r²SCAN gives alpha-LiFeO2-type lithium indate an incompressibility of 108 GPa.